{"compound": "carbon (C)", "space_group": "Fd-3m", "method": "PBEsol", "remark": "without LO-TO splitting", "highest optical phonon frequency at Γ [cm-1]": 1310, "observed": "highest zone-centre phonon 1332 cm⁻¹ (diamond, single crystal, Raman)"}
{"compound": "SrPtAs", "space_group": "P63/mmc", "method": "PBEsol", "remark": "doubtful", "intrinsic resistivity at 300 K [μΩ cm]": 53}